Computed values

O$_5$RbSr$_2$Ta(010) in Immm, No. 71, 12.5 Å thin film by HSE06 hybrid DFT -> EA 2.6 eV